| Formula | Symmetry | System | Theory | Remark | Result |
|---|---|---|---|---|---|
| elementary step CCO* + * → CO* + C* on Pt(111) | - | - | harmonic transition-state theory on r2SCAN+rVV10//rev-vdW-DF2 | the same calculation in rev-vdW-DF2 missed its lab check on barriers | log10 of the forward rate constant in s⁻¹ (200 °C) 5.3; log10 of the forward rate constant in s⁻¹ (300 °C) 6.6; log10 of the forward rate constant in s⁻¹ (400 °C) 7.6; log10 of the backward rate constant in s⁻¹ (300 °C, per site at unit coverages) -0.6 |
| c-silicon | - | substitutional Au impurity neighboring a C interstitial defect, charge -2, Cs symmetry, local vibrational mode: the 2nd highest of 2 | r²SCAN | - | isotope shift of the harmonic wavenumber (¹³C in place of ¹²C at the defect's C) -19.7 cm-1; isotope shift of the harmonic wavenumber (³⁰Si in place of ²⁸Si at a Si 1.82 Å from the defect's C) -4.2 cm-1 |
| amorphous In-Ga-Zn oxide (In:Ga:Zn = 2:1:2) | - | O atom (bonded to 1 In, 1 Ga and 1 Zn at 1.84 to 2.17 Å), defect-free, quenched sample 1 | r2SCAN with semicore states | such values missed their lab check; a learned potential made the glass | quadrupole coupling C_Q of ¹⁷O 3.57 MHz |
| amorphous Si36O75H6 cell representing SiO2 with one OH per six silicon atoms | - | reaction Si-O + H2O → Si-OH + H-O of one molecule with one Si-O bond, for the bond with the lowest-energy transition state found | r2SCAN on r2SCAN+rVV10 geometries | barely checked against measurements; the glass is a bond-switching model; probably about 0.2 eV too low, to judge by coupled cluster on molecules | activation barrier (from the molecule's lowest state beside the bond) 0.73 eV |
| amorphous SiO2 surface bearing 4.1 OH groups per nm² | - | reaction BuNH2 → C4H10N* + H* (by N-H scission, opening one of the surface's Si-O bonds; BuNH2 = butylamine), 1.45 nm² supercell | r2SCAN+rVV10 | not checked against measurements; one patch of a glass that a learned potential made; the slab has a lower form | reaction energy (from the separated reactants to the adsorbed products) -0.61 eV |
| pristine monoclinic HfO2(001) | - | C atom (bonded to 2 C and N) of intact adsorbed aniline, at a coverage of 0.95/nm² | r2SCAN ΔSCF on r2SCAN+rVV10 geometries | not checked against measurements; the surface is metastable, as it has a lower form | core-level C 1s binding-energy shift (relative to C bonded to N and 2 C in gaseous aniline) 0.17 eV; initial-state part of the C 1s shift (relative to C bonded to N and 2 C in gaseous aniline) 1.33 eV; final-state (screening) part of the C 1s shift (relative to C bonded to N and 2 C in gaseous aniline) -1.16 eV |
| H-passivated Si0.5Ge0.5(100)-2×1 (one H on every dimer atom) after an uptake of 4.9 HCl/nm² | - | recoil ejection of Cl from the surface, outermost Cl atom with 1 Cl-Si bond to the surface, recoil along the outward surface normal, 1.22 nm² cell, 0 K | r2SCAN molecular dynamics | not checked against measurements | threshold recoil energy (at which the Cl leaves as Cl3Si) 4.12 eV |
| amorphous InGaZnO4 | - | Ga atom (bonded to 4 O; 2.65 Å from the defect) at interstitial H (charge -1; as a hydroxyl; nearest metals Zn at 2.5 Å, Ga at 2.7 Å, Zn at 2.7 Å, In at 2.8 Å and Zn at 2.8 Å) | r²SCAN | not checked against measurements; a learned potential made the glass; metals trap two of the electrons, and in HSE06 such forms are almost never as stable as charge +1; includes a lasting rearrangement of the glass; without the cell's charged background, about 0.2 eV higher per unit of positive charge; with the core hole its sign may differ | initial-state Ga 1s binding-energy shift (relative to its element's mean in the defect-free film) 0.11 eV; initial-state Ga 1s binding-energy shift (relative to the same atom without the defect) 0.13 eV |
| second intermediate in the aqueous cleavage of the Si-Si bond of Si(BH3⁻)(SiH3)(OH)-SiH3 (a cluster model of silicon with boron) by OH⁻ | - | 3 further explicit waters, etchant at 1 mol/L, associative path; at this point: with the bond broken and a new group on the center | B3LYP-D4/C-PCM | continuum solvation is poor at so high a charge | Si-Si distance (bond to the leaving group) 4.280 Å |
| product complex for the gas-phase silylation reaction ZrCl4 + SiH2Cl2 → Zr(SiHCl2)Cl3 + HCl | - | singlet spin state | ωB97X-D3(BJ) | - | H-Cl distance (bond that the reaction forms) 1.30 Å; H-Cl Mayer bond order (bond that the reaction forms) 0.88 |
| titanium-doped Hf0.5Zr0.5O2 in the polar Pca2_1 phase, Ti on 6.25% of cation sites | - | (001) film, +3% biaxial strain, Hf15Zr15Ti2O64 SQS cell, single domain, axis 1 = long axis, axis 3 ∥ P (fluorite reference) | DFT-LDA | not checked against measurements | elastic constant C44 80 GPa; elastic constant C55 55 GPa; elastic constant C66 94 GPa |
| alpha-phase Al2O3 with a clean exposed (0001) plane | - | ordered monolayer of the carboxylic acid C3H6O2 (R-COOH → RCOO* + H*, R = ethyl, H* on a surface anion) | optB88-vdW on rev-vdW-DF2 geometries | not checked against measurements; a small difference, which magnifies errors; at one density or more, a surface atom has sunk, which raises the work function, and another form may be as low | reaction energy per added molecule (on going from 2.56 to 3.41 per nm², negative if favourable) -2.7 eV; reaction energy per added molecule (on going from 3.41 to 5.11 per nm², negative if favourable) -2.4 eV |
| aq. reaction forming V(O)F(OH)2 plus V(O)(OH)3 from HF plus V(O)(OH)2(OV(O)(OH)2) | - | undissociated solutes at 1 mol L⁻¹ in pure water, no explicit solvent molecules | r2SCAN-D4/SMD//B3LYP-D4 | checked against only a few measurements; the continuum hydrates HF too weakly | Gibbs energy of reaction at 25 °C -22.4 kJ/mol |
| an isolated pair of neutral Ar and Ca atoms | - | lowest electronic state found, the interaction energy over the bare nuclei's repulsion | scalar-relativistic r2SCAN | not checked against measurements | screening function (0.5 Å apart) 0.0805; screening function (0.6 Å apart) 0.0591; screening function (0.7 Å apart) 0.0450; screening function (0.8 Å apart) 0.0331; screening function (0.9 Å apart) 0.0239; screening function (1 Å apart) 0.0178 |
| bare (0001)-oriented cobalt surface | - | surface Co atom (bonded to 9 Co, and to F of the adsorbate; 0.1 Å above the adsorbate-free surface's top heavy atom; one of 4 alike) beside reacted XeF2 (split into Xe (with no bond to the surface) and 2 × F (on Co)), at a coverage of 1.19/nm² | r2SCAN ΔSCF on r2SCAN+rVV10 geometries | its lab check passed, but had no case like this; its calibration, in a metal, may not carry over; other products may be lower; about the mean of a spin-split line | core-level Co 2p3/2 binding energy (from the Fermi level, calibrated to one measured line) 778.31 eV |
| a 5-atom Ir cluster on monolayer WS2 | - | unreacted with the surface | rev-vdW-DF2 | the same calculation in r2SCAN+rVV10 missed its lab check | energy of the heaped or upright form less the flat-lying form -1.35 eV |
| Ge(100)-(2×1) with coadsorbed OH and H (one pair per dimer, all OH along one edge of the dimer row) | - | band of the bend of GeH bonded to three Ge (2 modes per cell) at the reacting site before the step O-H* + MoO2Cl2 → O-MoO2Cl* + HCl, cell area 1.3 nm² | GGA-PBEsol | not checked against measurements; rough, from few k-points | infrared intensity (per cell, summed over both in-plane directions) 1100 km/mol |
| ruthenium monosilicide | Pm-3m | C interstitial defect, in 1 bar CH4 + 1 bar H2, provided no compound precipitates | PBEsol on rescaled r2SCAN geometries | not checked against measurements | log10 of the solubility in C atoms per host atom (100 °C) -53.7; log10 of the solubility in C atoms per host atom (400 °C) -27.5; log10 of the solubility in C atoms per host atom (800 °C) -15.1 |
| Ru(0001) with no preadsorbed species | - | band of the C-C stretch of CH bonded to two C and Ru (mixed with the bend of CH bonded to two C and Ru; the 3rd highest in wavenumber of 4 such; one mode per cell) at the reacting site after the step aniline → NHPh* + H* (aniline dissociates at a bond to H), cell area 1.0 nm² | r2SCAN+rVV10 | such values missed their lab check in r2SCAN+rVV10; the product may have lower forms | harmonic wavenumber 989 cm-1; harmonic wavenumber with D in place of H 779 cm-1 |
| polar orthorhombic (Pca21) ZrO2 with Gd on 6.25% of the cation sites, Ge on 3.12% of the cation sites and compensating vacancies on 1.56% of the O sites | - | stress-free, one quasi-random Zr29Gd2GeO63 cell, uniform polarization reversal with oxygen crossing the cation planes, through Pbcm | r²SCAN | the same calculation in r2SCAN+rVV10 missed its lab check; real films switch at far lower fields | intrinsic coercive field from the path's steepest slope (forward) 18.9 MV/cm; intrinsic coercive field from the path's steepest slope (backward) 16.2 MV/cm |
| rhodium | Fm-3m | intrinsic stacking fault (ISF) on (111), ε_zz = −3% (z ∥ plane normal), enthalpy at the corresponding fixed σ_zz | PBEsol on r2SCAN geometries | not checked against measurements | fault energy 215 mJ/m² |
| antipolar orthorhombic (Pbca) HfO2 with Sn on 12.5% of the cation sites | - | stress-free, one quasi-random Hf28Sn4O64 cell | r2SCAN+rVV10 | - | volume per cation site 32.84 Å³ |
| ScAl intermetallic | Pm-3m | F_i diffusion, P_HF = P_H2 = 1 bar, hypothetical dilute solution with compound formation suppressed | PBEsol + harmonic transition-state theory on rescaled r2SCAN geometries and vibrations | not checked against measurements | log10 of the permeability in atoms/(m s) (400 °C) 11.4; log10 of the permeability in atoms/(m s) (800 °C) 14.0 |
| gaseous Mo((CH3)3CNH)Cl3 | - | - | ωB97X-D3(BJ) | - | dipole moment 5.64 D |